Calculated properties

Formula & Symmetry & System & Method & Result \\
\hline
Fe3MnSi4 & R3 & - & MACE-MPA-0 (machine-learned potential) & bulk modulus 164 GPa \\
CF-type Al2CaO4 & - & - & EV93 & electron effective mass m* 0.93 m_0 \\
SnAuSc & P-62m & - & LDA & N(E) within ~0.2 eV of E_F 0.555 states/eV per atom \\
TaK3Se3Te & Cmc2_1 & - & HSE06 & calculated lowest direct bandgap 2.565 eV \\
Ni6Nb7 & R-3m & -2% [1-100] uniaxial strain & PBEsol & N(E) within ~0.4 eV of E_F 0.995 states/eV per atom; elastic strain energy 5.003 meV per atom; tension-positive uniaxial stress -5.488 GPa \\
AuNi4Ti & F-43m & pressure: 5 GPa & LDA & N(E) within ~0.2 eV of E_F 0.640 states/eV per atom \\
Co6Ir3MoNb2 & Pmmm & under biaxial strain of -2.4% in the (001) plane & PBEsol & longest Nb–neighbour distance in the first coordination sphere 2.697 Å; strain perpendicular to the (001) plane 2.285 % \\
Mg5Ba2Si3 & P4mm & - & r²SCAN & formation enthalpy -0.33 eV/atom \\
Ba2SiSSe3 & P21/m & - & SevenNet-l3i5+D3(BJ) (machine-learned potential) & cell volume per atom 28.8 A^3/atom \\
Al2CoTi & P4/mmm & - & MACE-MPA-0 (machine-learned potential) & lowest zone-centre optic mode frequency (negative when imaginary) 172.4 cm⁻¹ \\
PtCeSi & P6_3/mmc & fixed CeNiSi cell & PBEsol & N(E) within ~0.2 eV of E_F 1.045 states/eV per atom; G_VRH 55.28 GPa; Young's modulus (Voigt–Reuss–Hill average) 151.3 GPa; c11 334.6 GPa; c12 223.2 GPa; c13 147.7 GPa \\
ZnMg2PbTe4 & Pmm2 & - & PBEsol & harmonic average of the effective mass of holes over crystal directions 0.500 m_0 \\